DFT results

Formula; Space group; System; Theory; Remark; Result
Mg3YCu8; P1; neutral Mg-on-Cu antisite (site 1 of 4), 36-atom cell; r2SCAN; -; mean density of states in a window of roughly ±0.4 eV centred on E_F 0.430 states/eV per atom
NbPt12Al3; P4/mmm; Va_Al[0] (site 2 of 2), 32-atom cell, from the pure elements; r2SCAN; -; formation energy E_f 3.36 eV
Sr8Ir4CoPt3; R3m; -; SevenNet-l3i5 (machine-learned potential); -; "Hill-averaged shear modulus G_H 5.26 GPa; E_Hill 14.33 GPa; C11 73.56 GPa; C12 50.55 GPa; C13 2.22 GPa; C33 5.39 GPa"
Ni3Sn2Sb; Cmcm; -; MACE-MPA-0 (machine-learned potential); -; incompressibility 106 GPa
Sc3Pt2Ga3; -; (10-10) film, about 12 Å thick (on the ordered crystal's own axes), with Pd for the outermost Pt; r2SCAN; -; work function φ 3.56 eV
Sr2AsCl; R-3m; -; r²SCAN-L; -; orientationally averaged effective hole mass (harmonic average) 0.745 mₑ
Hf2C; R-3m; -; LDA; doubtful: it includes the strain energy of another functional's geometry; formation energy from the elements -0.71 eV per atom
B2 TiRu; Pm-3m; Sr_Ti, 1 in 16; HSE06; -; mean density of states in a window of roughly ±0.4 eV centred on E_F 0.193 states/eV per atom